Computed values

* EuCoGe3 [I4mm], Pb substituting for Ge (6-fold site), 1 in 15: DFT-r2SCAN substitution energy 0.98 eV